Computed values

a bilayer of WSSe (S-W-Se from the bottom) on MoSSe (Se-Mo-S from the bottom) in AbA AcA stacking, sites lettered from the bottom, anions in capitals, strained to a common lattice by optB86b-vdW (remark: not checked against measurements; sensitive to the choice of valence shells) -> energy difference ΔE with respect to the AbA BaB stacking order 68.82 meV per unit cell, distance from the top atomic plane of the lower layer to the bottom atomic plane of the upper layer 3.601 angstrom
orthorhombic NiSi (nickel monosilicide) (space group Pmmn, no. 59), (100) top surface, in-plane current perpendicular to [010], single crystal, fully diffuse surfaces, setting with a < b by r2SCAN + a Boltzmann size-effect model (remark: not checked against measurements; its bulk resistivity comes from a calculation that missed its lab check) -> line resistivity at 295 K (5 nm CD, aspect ratio 1) 19.7 micro-ohm cm, line resistivity at 295 K (10 nm CD, aspect ratio 1) 13.5 micro-ohm cm, line resistivity at 295 K (20 nm CD, aspect ratio 1) 10.3 micro-ohm cm
β-silicon nitride (space group P6_3/m, no. 176), substitutional niobium impurity at the silicon site (Nb_Si), spin magnetic moments of 0 and 1 μB in charge states -3 and -4, respectively, metastable in charge state -3 by DD-r2SCAN + one-dimensional multiphonon theory with HSE06 coupling (remark: one charge is never the lowest (negative U); an unsure charge correction; the repulsion is overstated; such values missed their lab check badly, and real capture can be far faster) -> electron capture cross section by direct multiphonon emission at 300 K for the defect in charge state -3 2.7e-24 cm²
Nb5Ga3 (space group I4/mcm), r2SCAN structure by LAK + Boltzmann transport with a constant mean free path (remark: the same calculation in r2SCAN missed its lab check; a component's sign depends on the scattering that is assumed; may not be converged; so anisotropic that a polycrystal's value can lie far from the mean) -> ordinary Hall coefficient R0 at 295 K in a weak field parallel to a (negative for electron-like carriers) 2.06 ×10⁻¹⁰ m³/C, low-field ordinary Hall coefficient RH at 295 K for B ∥ c 2.02 ×10⁻¹⁰ m³/C, orientationally averaged weak-field ordinary Hall coefficient at 295 K 2.04 ×10⁻¹⁰ m³/C